HfV2S4Se2 [P-3m1] was studied in r2SCAN+rVV10, where its elastic stiffness c13 equals 11.86 GPa, its elastic stiffness c33 equals 36.84 GPa, its elastic stiffness c44 equals 9.76 GPa, its largest on-site spin moment equals 1.266 μB and its Poisson's ratio (Hill) equals 0.340.

Ag2ZnGa [I-4m2] was studied in GGA-PBEsol, where its elastic stiffness c13 equals 86.51 GPa, its elastic stiffness c33 equals 136.3 GPa, its elastic stiffness c44 equals 29.93 GPa, its direction-averaged Drude plasma frequency equals 7.049 eV, its Drude plasma frequency for light polarized in the basal plane equals 7.827 eV and its Drude ħω_p (c-axis component) equals 5.153 eV.

Within GGA-PBEsol, Ca2TlIO6 [R3] is found to have an elastic stiffness c13 of 54.92 GPa, an elastic stiffness c33 of 105.3 GPa, an elastic stiffness c44 of 28.67 GPa, a Poisson's ratio (Hill) of 0.332, a longitudinal sound velocity vl (polycrystalline) of 4.665 km s⁻¹ and a S-wave velocity of the polycrystalline material of 2.339 km s⁻¹.

Pb4SnTe5 [I4/mmm] was studied in GGA-PBEsol, where its elastic stiffness c13 equals 3.51 GPa, its elastic stiffness c33 equals 128.4 GPa, its elastic stiffness c44 equals 15.28 GPa, its Poisson's ratio (Hill) equals 0.242, its longitudinal sound velocity vl (polycrystalline) equals 3.213 km s⁻¹ and its S-wave velocity of the polycrystalline material equals 1.873 km s⁻¹.